DFT results

r2SCAN meta-GGA gives LiCu2VSe4 [P-42m] (remark: doubtful) an electron effective mass of 2.67 mₑ.

DFT (PBEsol) gives Ca2MgPd2 [Immm] a lowest optical phonon frequency at Γ (imaginary shown as negative) of 95.53 cm⁻¹.

r2SCAN meta-GGA predicts that Mg6ZnSn [Amm2] has a N(E) within ~0.2 eV of EF of 0.349 states/eV per atom.

DFT (PBEsol) gives LiCaP [P4/nmm] (remark: without LO-TO splitting) a top zone-centre optical mode of 437 cm⁻¹.

DFT-LDA predicts that AgAuIn2Bi2 [F222] has a N(E) within ~0.2 eV of EF of 0.396 states/eV per atom.

r2SCAN+rVV10 gives Hf3Sn2SSe9 [P3m1] a calculated energy gap of 0.7 eV.

r2SCAN+D3(BJ) predicts that NiTe [R-3m] (-1% uniaxial strain along [1-100]) has a mean strain normal to the load axis of 0.295 %.

r2SCAN meta-GGA predicts that ordered CaCuP0.5As0.5 [P-6m2] (+1.6% uniaxial strain parallel to [1-100]) has a strain energy per atom of 2.410 meV per atom and a σ (uniaxial, tension positive) of 2.569 GPa.

AK13 predicts that Sc2AlN3 [P2_1/m] has a hole effective mass (harmonic mean over directions) of 0.476 mₑ.

DFT (PBEsol) gives YZrSnC [P-3m1] (remark: doubtful) a phonon-induced electrical resistivity parallel to the basal plane at room temperature of 23.40 μΩ-cm, a λ of 0.334 and an electron mean free path at room temperature of 6.390 nm.

DFT (PBEsol) gives Ba2BiNbO6 [C2/m] (+1.6% uniaxial strain along [001]) a strain energy per atom of 2.003 meV per atom and a σ (uniaxial, tension positive) of 2.596 GPa.

r2SCAN meta-GGA predicts that MgLu2HfO6 [R-3] has an arithmetic mean of the Voigt and Reuss shear moduli of 77.29 GPa, a Young's modulus E in the Hill approximation of 193.1 GPa, a C11 of 349.6 GPa, a C12 of 129.5 GPa and a C13 of 47.94 GPa.